crystal & system & functional & remark & quadrupole coupling C_Q of ⁷¹Ga [MHz] & field-gradient asymmetry η \\
\hline
reduced-density amorphous InGaZnO4 (ρ = 5.53 g cm⁻³) & Ga atom (neighbours O at 1.82, 1.83 and 1.87 Å; H at 1.64 Å; nearest metal Ga at 3.11 Å; 1.64 Å from the defect) at an O vacancy holding two H (charge 0; as two H on metals; the missing O was bonded to 3 In and 1 Ga; nearest metals Ga at 1.9 Å, In at 2.3 Å, In at 2.4 Å, In at 2.8 Å and In at 3.6 Å) & LAK on r2SCAN geometries & such values missed their lab check; a learned potential made the glass; includes a lasting rearrangement of the glass & -13.3 & 0.16 \\